Calculated properties

Q: What does HSEsol give for orthorhombic Ti3GeO8 in Cmmm?
A: The E_form is -2.89 eV per atom.

Q: What does optB86b-vdW give for trigonal HfSeS in P3m1?
A: The E_form is -1.49 eV per atom.